First-principles data

According to LAK on r2SCAN geometries, an O atom (bonded to 3 Ga; 3.32 Å from the defect) at an O vacancy holding one H (charge -1; as H on metal; the missing O was bonded to 3 Ga; nearest metals Ga at 1.5 Å, Ga at 2.0 Å, Zn at 2.7 Å, Ga at 2.8 Å and Zn at 3.4 Å) in gallium zinc oxide (amorphous, 2 Ga per 1 Zn) (remark: such values missed their lab check; a learned potential made the glass; metals trap two of the electrons) has a nuclear quadrupole coupling constant C_Q of ¹⁷O of 3.41 MHz.
At the HSE06 on r2SCAN geometries level, an O atom (bonded to 2 Ga and 2 Zn; 2.84 Å from the defect) at an O vacancy holding two H (charge 0; as two H on metals; the missing O was bonded to 1 Ga and 2 Zn; nearest metals Ga at 1.8 Å, Zn at 2.0 Å, Zn at 2.1 Å, Zn at 2.8 Å and Zn at 3.7 Å) in gallium zinc oxide (amorphous, 1 Ga per 1 Zn) (remark: such values missed their lab check; a learned potential made the glass) shows a nuclear quadrupole coupling constant C_Q of ¹⁷O of 3.10 MHz.
According to DFT-r2SCAN, an O atom (bonded to 2 In and 1 Ga; 3.60 Å from the defect) at an O vacancy holding one H (charge -1; as H on metal; the missing O was bonded to 2 In and 1 Ga; nearest metals Zn at 1.6 Å, Ga at 1.7 Å, In at 2.3 Å, In at 2.5 Å and In at 3.7 Å) in amorphous oxide with a metal composition of In:Ga:Zn = 1:2:1 (remark: such values missed their lab check; a learned potential made the glass; metals trap two of the electrons, and in HSE06 such forms are almost never as stable as charge +1) has a nuclear quadrupole coupling constant C_Q of ¹⁷O of 5.37 MHz and an EFG tensor asymmetry of 0.25.
According to HSE06 on r2SCAN geometries, an O atom (bonded to 1 In and 2 Ga; 3.22 Å from the defect) at interstitial H (charge -1; as a hydroxyl; nearest metals Ga at 2.5 Å, Ga at 2.5 Å, Ga at 2.6 Å, Ga at 2.6 Å and Ga at 2.9 Å) in indium gallium oxide (amorphous, 1 In per 5 Ga) (remark: such values missed their lab check; a learned potential made the glass; metals trap two of the electrons, and in HSE06 such forms are almost never as stable as charge +1; includes a lasting rearrangement of the glass) has a nuclear quadrupole coupling constant C_Q of ¹⁷O of 4.97 MHz.
According to LAK on r2SCAN geometries, an O atom (bonded to 3 In and 1 Ga; to 2 In and 1 Ga without the defect; 2.68 Å from the defect) at interstitial H (charge -1; as H on metal; nearest metals Ga at 1.5 Å, In at 2.3 Å, Ga at 3.2 Å, In at 3.3 Å and Ga at 3.3 Å) in indium gallium oxide (amorphous, 1 In per 1 Ga) (remark: such values missed their lab check; a learned potential made the glass; usually not the lowest form at this charge) has a nuclear quadrupole coupling constant C_Q of ¹⁷O of -2.59 MHz.
According to LAK on r2SCAN geometries, an O atom (bonded to 2 In and 2 Zn; 2.75 Å from the defect) at interstitial H (charge -1; as H on metal; nearest metals Zn at 1.6 Å, In at 1.8 Å, Zn at 2.3 Å, Zn at 3.3 Å and In at 3.4 Å) in indium zinc oxide (amorphous, 1 In per 2 Zn) (remark: such values missed their lab check; a learned potential made the glass; usually not the lowest form at this charge) has a nuclear quadrupole coupling constant C_Q of ¹⁷O of -3.67 MHz.
At the HSE06 on r2SCAN geometries level, an O atom (bonded to 3 Ga; 2.08 Å from the defect) at an O vacancy with one H 2.3 Å away (charge -1; as H on metal; the missing O was bonded to 3 Ga; the metals nearest to the vacant site are Ga at 1.0 Å, Ga at 1.7 Å, Ga at 3.0 Å, Ga at 3.5 Å and Ga at 3.6 Å) in amorphous Ga₂O₃ (remark: such values missed their lab check; a learned potential made the glass; metals trap two of the electrons; includes a lasting rearrangement of the glass) shows a nuclear quadrupole coupling constant C_Q of ¹⁷O of 6.09 MHz.
According to LAK on r2SCAN geometries, an O atom (bonded to 2 In and 2 Zn at 1.94 to 2.24 Å) (the lower in coupling of 2 such) in indium zinc oxide (amorphous, 2 In per 1 Zn) (non-defective cell, melt-quench realization 7) (remark: such values missed their lab check; a learned potential made the glass) has a nuclear quadrupole coupling constant C_Q of ¹⁷O of -2.20 MHz.
According to DFT-r2SCAN, an O atom (bonded to 1 In, 1 Ga and 2 Zn; 3.13 Å from the defect) at an O vacancy holding two H (charge 0; as two H on metals; the missing O was bonded to 1 Ga and 3 Zn; nearest metals Ga at 1.6 Å, Zn at 2.1 Å, Zn at 2.2 Å, Zn at 2.7 Å and Zn at 3.4 Å) in amorphous oxide with a metal composition of In:Ga:Zn = 1:3:6 (remark: such values missed their lab check; a learned potential made the glass) has a nuclear quadrupole coupling constant C_Q of ¹⁷O of 3.67 MHz and an EFG tensor asymmetry of 0.62.
According to LAK on r2SCAN geometries, an O atom (bonded to 4 In; 2.38 Å from the defect) at an O vacancy (charge +2; the missing O was bonded to 4 In; nearest metals In at 2.2 Å, In at 2.3 Å, In at 2.3 Å, In at 2.5 Å and In at 3.6 Å) in indium gallium oxide (amorphous, 2 In per 1 Ga) (remark: such values missed their lab check; a learned potential made the glass) has a nuclear quadrupole coupling constant C_Q of ¹⁷O of -1.76 MHz.
According to LAK on r2SCAN geometries, an O atom (bonded to 1 In, 1 Ga and 2 Zn; 2.26 Å from the defect) at interstitial H (charge -1; as a hydroxyl; nearest metals Zn at 2.4 Å, Zn at 2.4 Å, Ga at 2.8 Å, In at 2.9 Å and Ga at 3.0 Å) in amorphous oxide with a metal composition of In:Ga:Zn = 2:1:1 (remark: such values missed their lab check; a learned potential made the glass; it may ionize in a larger cell; metals trap two of the electrons, and in HSE06 such forms are almost never as stable as charge +1) has a nuclear quadrupole coupling constant C_Q of ¹⁷O of 3.86 MHz.
At the DFT-r2SCAN level, an O atom (bonded to 1 Ga and 3 Zn; 2.56 Å from the defect) at interstitial H (charge -1; as a hydroxyl; nearest metals Zn at 2.4 Å, Zn at 2.4 Å, Zn at 2.4 Å, Ga at 2.6 Å and In at 2.7 Å) in amorphous In-Ga-Zn oxide (In:Ga:Zn = 1:3:2) (remark: such values missed their lab check; a learned potential made the glass; metals trap two of the electrons, and in HSE06 such forms are almost never as stable as charge +1; includes a lasting rearrangement of the glass) shows a nuclear quadrupole coupling constant C_Q of ¹⁷O of -3.29 MHz and an EFG tensor asymmetry of 0.18.
At the HSE06 on r2SCAN geometries level, an O atom (bonded to 3 In and 1 Zn; 3.70 Å from the defect) at an O vacancy holding two H (charge 0; as two H on metals; the missing O was bonded to 1 In and 2 Zn; nearest metals Zn at 1.9 Å, In at 2.1 Å, Zn at 2.1 Å, Zn at 2.8 Å and Zn at 3.0 Å) in amorphous In-Ga-Zn oxide (In:Ga:Zn = 5:1:6) (remark: such values missed their lab check; a learned potential made the glass; includes a lasting rearrangement of the glass) shows a nuclear quadrupole coupling constant C_Q of ¹⁷O of 3.02 MHz.
At the LAK on r2SCAN geometries level, an O atom (bonded to 1 In, 1 Ga and 2 Zn at 1.98 to 2.13 Å) in amorphous In-Ga-Zn oxide (In:Ga:Zn = 2:1:2) (defect-free, quenched sample 6) (remark: such values missed their lab check; a learned potential made the glass) shows a nuclear quadrupole coupling constant C_Q of ¹⁷O of -2.13 MHz.
At the DFT-r2SCAN level, an O atom (bonded to 3 Ga; 2.52 Å from the defect) at an O vacancy holding one H (charge -1; as H on metal; the missing O was bonded to 1 In, 1 Ga and 1 Zn; nearest metals Zn at 2.2 Å, Ga at 2.2 Å, In at 2.5 Å, Ga at 2.8 Å and Zn at 3.1 Å) in amorphous oxide with a metal composition of In:Ga:Zn = 1:4:1 (remark: such values missed their lab check; a learned potential made the glass; it may ionize in a larger cell; metals trap two of the electrons, and in HSE06 such forms are almost never as stable as charge +1) shows a nuclear quadrupole coupling constant C_Q of ¹⁷O of 4.65 MHz and an EFG tensor asymmetry of 0.69.
At the r2SCAN with semicore states level, an O atom (bonded to 2 In and 2 Zn at 1.97 to 2.48 Å) in amorphous oxide with a metal composition of In:Ga:Zn = 1:1:4 (non-defective cell, melt-quench realization 6) (remark: such values missed their lab check; a learned potential made the glass) shows a nuclear quadrupole coupling constant C_Q of ¹⁷O of 1.78 MHz.